First-principles data

* CsBi5S8 (C2/m): r²SCAN+rVV10 shear modulus 16 GPa, elastic modulus 41 GPa
* intermetallic Nd5Mg2 (C2/c, monoclinic): DFT (r2SCAN) shear modulus 14 GPa, elastic modulus 38 GPa
* Pb4SeS3 (R-3m, rhombohedral): r²SCAN+rVV10 shear modulus 32 GPa, elastic modulus 82 GPa
* Ti3ZnC2 MAX phase: DFT (r2SCAN) shear modulus 102 GPa, elastic modulus 250 GPa
* KSc(SO4)2 (C2/m, monoclinic): r²SCAN+rVV10 shear modulus 22 GPa, elastic modulus 55 GPa
* Sr5Cr5O14 (Cm): DFT (r2SCAN) shear modulus 70 GPa, elastic modulus 177 GPa
* CaLaGe3 (Fmmm): DFT (r2SCAN) shear modulus 31 GPa, elastic modulus 78 GPa
* ZnNiAs2O7 (P21/c, monoclinic): r²SCAN+U shear modulus 44 GPa, elastic modulus 118 GPa
* Sb4Te3 (R-3m): r²SCAN+rVV10 shear modulus 22 GPa, elastic modulus 54 GPa
* thorutite (ThTi2O6): DFT (r2SCAN) shear modulus 69 GPa, elastic modulus 182 GPa
* MgZr2N3 (magnesium zirconium nitride) (Pnma, orthorhombic): DFT (r2SCAN) shear modulus 168 GPa, elastic modulus 404 GPa
* monazite-type CaSeO4 (P21/c): r²SCAN+rVV10 shear modulus 36 GPa, elastic modulus 94 GPa
* C14 HfAl2 (P63/mmc): DFT (r2SCAN) shear modulus 101 GPa, elastic modulus 240 GPa
* Na2Sn4O9 (sodium tin oxide) (P-3c1, trigonal): DFT (r2SCAN) shear modulus 67 GPa, elastic modulus 172 GPa
* BaPtIn2 (Cmcm): DFT (r2SCAN) shear modulus 25 GPa, elastic modulus 64 GPa
* SnIrO4 (Cmmm): DFT (r2SCAN) shear modulus 91 GPa, elastic modulus 241 GPa